Calculated properties

rev-vdW-DF2 predicts that an ordered monolayer of the thiol C12H23F3S (R-SH → RS* + H*, R = 12,12,12-trifluorododecyl, H* on a surface anion) on alpha-phase Al2O3 with a clean exposed (0001) plane (surface density 2.56 molecules per nm², 1 in each cell) (remark: this kind of calculation missed its lab check; such tilts were far too large) has a tilt of the tails from the surface normal of 61 degrees.